{"formula": "hydroxyl-covered monoclinic ZrO2(-111) with a bridging OH density of 4.5 × 10¹⁴ cm⁻²", "case": "Co atom (in C12H10Co2O6; bonded to 4 C and Co, and to O of the surface) of reacted dicobalt hexacarbonyl tert-butylacetylene (rearranged), surface concentration Γ = 0.75 nm⁻²", "xc": "r²SCAN+rVV10", "remark": "other products may be lower", "Co-C bond length (min) [Å]": 1.74, "maximum Co–C bond length [Å]": 1.94, "Co-Co bond distance [Å]": 2.43, "distance from adsorbate Co to the bonded surface O atom [Å]": 2.02, "height h above the top non-H atom of the adsorbate-free slab [Å]": 1.7}
{"formula": "monoclinic HfO2(-111) hydroxylated to 2.3 bridged and 2.3 terminal OH groups/nm²", "case": "Co atom (bonded to 5 C and Co; one of 2 alike) of intact adsorbed dicobalt hexacarbonyl tert-butylacetylene, surface concentration Γ = 0.76 nm⁻²", "xc": "r²SCAN+rVV10", "Co-C bond length (min) [Å]": 1.74, "maximum Co–C bond length [Å]": 1.97, "Co-Co bond distance [Å]": 2.45, "height h above the top non-H atom of the adsorbate-free slab [Å]": 2.4}